DFT results

Compound  Symmetry  Case  Method  Remark  Result
rhombohedral MgInAlO4  R3m  mercury substitutional on aluminum, 1 in every 4 substituted  r2SCAN  doubtful  net spin moment of the cell 0.969 μB
2H-niobium disulphide  P6_3/mmc  -  PBE+D3(BJ)  -  volume 18.7 Å³ per atom